Calculated properties

Formula; Symmetry; Method; Result; measured
LiHg3; P63/mmc, #194; phonons alone in r²SCAN, at 300 K; electronic mean free path ℓ at T = 300 K calculated with r²SCAN 4.8 nm; -
scheelite-type AgIO4; -; r²SCAN+D4; "ρ_calc 5.92 g/cm³; energy relative to competing phases 140 meV/atom"; density = 5.57 g/cm³
LiPb2Br5; C2/c; r²SCAN+rVV10; magnetic moment per atom 0.00 μB/atom; -
LiIrO3; R3c, #161; DFT (r2SCAN); "ρ_calc 8.55 g/cm³; energy relative to competing phases 23 meV/atom; cohesive energy (E_coh) 4.70 eV atom⁻¹; density of states at the Fermi energy 0.57 per eV per atom"; -